Sr₂NiCuAs₂ [P-6m2], same cell size and shape as Sr₂NiCuP₂
functional: GAM
density of states within about 0.2 eV of the Fermi energy: 0.346 states/eV per atom

Ga3Al3Sb4As2 [P3m1]
functional: MS2
calculated E_g: 0.73 eV

PbSi₃ [C2/m]
functional: DFT-r2SCAN
average volume per atom: 24.3 Å3/atom

MgAgAsO₄ [Cmcm]
functional: DFT-HSE06
E_form: -1.53 eV atom⁻¹

Nb₂ZnC [P6₃/mmc]
functional: RPA@r²SCAN
E_form: -0.44 eV atom⁻¹

ordered Ba₀.₂₅Sr₀.₇₅HAs [Imm2]
functional: DFT-HSE06
E_form: -0.74 eV atom⁻¹

ordered Hf₀.₂₅Zr₀.₂₅Ti₀.₅Si [Pm]
functional: PET-OMat-S (machine-learned potential)
Voigt–Reuss–Hill shear modulus: 89.21 GPa
aggregate Young's modulus Y (VRH): 221.9 GPa
VRH Poisson's ratio: 0.244
aggregate compressional wave velocity V_P: 6.561 km s⁻¹
transverse elastic wave velocity in the polycrystal: 3.820 km s⁻¹
Debye temperature derived from elastic moduli: 498.4 K

HfCo3 [Pm-3m], on the lattice of HfIr3
functional: SCAN
magnetic moment: 0.74 μB/atom
observed: unstrained HfCo3 (C15, Fd-3m): saturation moment per atom 0.09 μB

Pd₄Ni [I4/mmm], [110] axis strained uniaxially by -2%
functional: DFT (LDA)
magnetic moment: 0.37 μB/atom

C54 RuAl₂, -3% (001) biaxial strain, out-of-plane dimension fixed
functional: DFT-PBEsol
energy relative to the unstrained structure: 36.12 meV/atom
average in-plane stress (σ_xx + σ_yy)/2 (tensile > 0): -15.20 GPa

Sc₅AlSb₆ [R3]
functional: DFT-r2SCAN
E_form: -0.73 eV atom⁻¹

cubic BAs, [001] axis strained uniaxially by -1.5%
functional: DFT-HSE06
volumetric mass density: 5.289 g/cm^3
mean nearest-neighbour distance: 2.060 Å
shortest bond length from As to its first coordination sphere: 2.060 Å
longest center-to-vertex distance in the As coordination polyhedron: 2.060 Å
strain averaged over the two transverse directions: 0.305 %
observed: unstrained BAs (zincblende, F-43m): density 5.22 g/cm³ (300 K)